DFT results

[r²SCAN+rVV10//rev-vdW-DF2] CF2CCHC(CF2)O adsorbed on θ-CuAl2(101) (Al/Cu-terminated) (remark: the same calculation in rev-vdW-DF2 missed its lab check): E_f (vs. H2O(g), CH4(g), HF(g), H2(g)) = 9.13 eV
[r2SCAN meta-GGA] interstitial-type O defect near the boundary of non-crystalline SiO2 on non-crystalline InGaZnO4, 1.2 Å into the amorphous InGaZnO4 from interface 1, bonded to 1 In + 1 O at charge +2, bonded to 2 Ga + 1 In at charge -2, Fermi level at the VBM of amorphous InGaZnO4, against O2 molecules (remark: one site in one model; not checked against measurements): formation energy, charge state +1 = 0.76 eV, formation energy, charge state -1 = 2.38 eV
[r²SCAN+rVV10//rev-vdW-DF2] CH2OH adsorbed on Ir(111) precovered with 7.8 CO per nm², 1.03 nm² cell (remark: the same calculation in rev-vdW-DF2 missed its lab check on clean surfaces; the layer rearranges into a higher form than its reference, and a lower one may exist): formation energy w.r.t. CH4(g) + H2O(g) + H2(g) = 1.04 eV, change in E_ads with respect to the pristine surface (positive = less strongly bound) = 0.36 eV
[r²SCAN+rVV10//rev-vdW-DF2] atomic H adsorbed on Al-terminated RuAl(100) precovered with 1.9 chd per nm², 1.61 nm² cell, chd: 1,3-cyclohexadiene (remark: the same calculation in rev-vdW-DF2 missed its lab check on clean surfaces; the program warned about an electronic state): E_form (ref. H2(g)) = -0.39 eV
[r2SCAN meta-GGA] H_i close to the Si(001)–HfSiO4 boundary, 3.7 Å into the Si from interface 1, the upper (001) face of Si against HfSiO4, bonded to 2 Si at charge +1, bonded to 1 Si at charge -1, Fermi level at the VBM of Si, against H2 molecules (remark: one site in one model; its depth differs with its charge; not checked against measurements): formation energy, charge state +1 = 0.99 eV, formation energy, charge state -1 = 1.26 eV
[RPBE//rev-vdW-DF2] CH2CHCH2 adsorbed on Al-terminated NiAl(100) (remark: the same calculation in rev-vdW-DF2 missed its lab check): formation energy with CH4(g) and H2(g) as reference states = 2.30 eV
[HSE06 hybrid DFT] interstitial oxygen close to the interface between Al2O3 and Al0.25Ga0.75N(0001), 5.4 Å into the Al0.25Ga0.75N from interface 2, the N face, (000-1), of Al0.25Ga0.75N against Al2O3, bonded to 2 Al + 2 Ga at charge +2, bonded to 2 Al + 1 N at charge 0, Fermi level at the VBM of Al0.25Ga0.75N, against O2 molecules (remark: one site in one model; not checked against measurements): formation energy, charge state 0 = 0.99 eV
[rev-vdW-DF2] atomic H coadsorbed with a pre-existing I adlayer (6.5 atoms nm⁻²) on Si-terminated TaSi2(10-12), lateral cell area: 1.53 nm² (remark: this method missed its lab check on clean surfaces; the surface itself rearranges; the search may have missed a lower arrangement of the layer): E_form (ref. H2(g)) = -0.06 eV, change in E_ads with respect to the pristine surface (positive = less strongly bound) = 0.30 eV
[RPBE//rev-vdW-DF2] SiH3 adsorbed on the mixed nickel/silicon-terminated (111) face of NiSi already covered with 6.9 chlorine atoms per square nanometer, lateral cell area: 1.16 nm² (remark: the same calculation in rev-vdW-DF2 missed its lab check on clean surfaces): formation energy with SiH4(g) and H2(g) as reference states = 0.28 eV, change in E_ads with respect to the pristine surface (positive = less strongly bound) = 0.81 eV
[HISS] O vacancy near the interface of amorphous Al2O3 on monolayer MoS2, 3-coordinate site (bonded to Al) in a-Al2O3, 2.6 Å away from interface 2, electron chemical potential at the single-layer MoS2 VBM, O2 molecules as reservoir (remark: one site in one model; not checked against measurements): formation energy, charge state +1 = 4.16 eV, formation energy, charge state 0 = 6.48 eV
[r²SCAN+rVV10//rev-vdW-DF2] atomic H coadsorbed with a pre-existing Cl adlayer (9.5 atoms nm⁻²) on Si-terminated NiSi2(111), lateral cell area: 1.15 nm² (remark: the same calculation in rev-vdW-DF2 missed its lab check on clean surfaces; the surface itself rearranges): E_form (ref. H2(g)) = -0.19 eV, change in E_ads with respect to the pristine surface (positive = less strongly bound) = 0.23 eV
[HISS] H_i near the interfaces of ZrO2 with a SiO2 interlayer on Si(001), 2.0 Å into the amorphous ZrO2 from interface 3, the second interface of SiO2 with ZrO2, bonded to 1 O at charge +1, bonded to 2 Zr at charge -1, Fermi level at the VBM of Si, against H2 molecules (remark: one site in one model; not converged with the cell's size; its depth differs with its charge; not checked against measurements): formation energy, charge state -1 = 1.01 eV